Calculated properties

r2SCAN meta-GGA run on Ba2Pt6SnGe (space group C2/m) finished: interband contribution to ε2 at 0.5 eV = 46, interband contribution to ε2 at 0.75 eV = 40, interband contribution to ε2 at 1 eV = 29, interband contribution to ε2 at 1.25 eV = 22, interband contribution to ε2 at 1.5 eV = 22, interband contribution to ε2 at 2 eV = 19
r2SCAN meta-GGA run on InZr4C2As (space group P-6m2, #187) finished: reflectance trough wavelength = 390 nm, reflectivity at the bottom of the spectral dip = 40 %